Compound & System & Functional & Remark & Result \\
\hline
β-Si$_{3}$N$_{4}$(0001) (NH$_{2}$: 6.0 nm⁻², NH: 6.0 nm⁻²) & band of the antisymmetric N-H stretch of hydrogen-bonded NH2 bonded to Si (one mode per cell) at the reacting site after the step N-H* + HfCp(NMe2)3 → N-Hf(C5H5)(NMe2)2* + HNMe2, 1.5 nm² cell & r2SCAN+rVV10 & such values missed their lab check in r2SCAN+rVV10; the product may have lower forms & harmonic wavenumber 3560 1/cm; harmonic vibrational frequency upon H-to-D isotopic substitution 2620 1/cm \\
bare tungsten(110) & reaction AlMe2(OiPr) → AlC4H10O* + CH3* (AlMe2(OiPr) = isopropoxodimethylaluminium) at a full inhibitor layer of acetic acid (bound by AcOH → C2H3O2* + ½ H2; 7.4 per nm²), 1.48 nm² cell, gas at 10 Pa & transition-state theory on r2SCAN+rVV10 & not checked against measurements; from a constrained structure, not a true saddle; with estimated vibrations & log10 A (s⁻¹), reaction from the adsorbed state, 250 °C 13.1; log10[k(250 °C)/s⁻¹] for the adsorbed precursor state reacting -58.6 \\